Computed values

Crystal; System; Functional; Remark; Result
H/Si(111) at a coverage of one H on each first-layer Si; reaction Si-H* + InMe3 → Si-InMe2* + CH4 (ligand exchange on a hydrogen-ended surface), 1.15 nm² cell; HSE06-D3(BJ)//r2SCAN+rVV10 with a ωB97M-V cluster correction; not checked against measurements; "adsorption energy before reaction (negative if bound) -0.50 eV; reaction energy (from the separated reactants to the separated products) -1.25 eV; reaction energy (from the separated reactants to the adsorbed products, before desorption) -1.43 eV; desorption energy of the gaseous product 0.18 eV"
SiO2(101) surface in the α-cristobalite phase with a silanol number of 4.9 OH/nm² (single silanols); "etch step (*O)2Si(OH)2 + H2O(g) → (*O)Si(OH)3 + *OH (H2O breaking the Si-O back bond; once the site has reacted with 1 H2O), 1.63 nm² cell"; HSE06-D3(BJ)//r2SCAN+rVV10; not checked against measurements; "adsorption energy before reaction (negative if bound) -0.73 eV; reaction energy (from the separated reactants to the product) -0.14 eV; reaction energy (from the separated reactants to the product, at the best site found) -0.29 eV"